| Crystal | Case | Functional | Remark | Transition level above valence band of orthorhombic Hf0.5Zr0.5O2 (0/-1) [eV] |
|---|---|---|---|---|
| oxygen interstitial near the interface between orthorhombic Hf$_{0.5}$Zr$_{0.5}$O$_2$(100) and amorphous SiO$_2$ | d = 0.8 Å into a-SiO$_2$ (interface 2), coordination 1 O + 1 Si for charge +2 and 1 Hf + 2 Si for charge -2 | HISS | one site in one model; a metastable level in HSE06; the same calculation in HSE06 missed its lab check | 4.04 |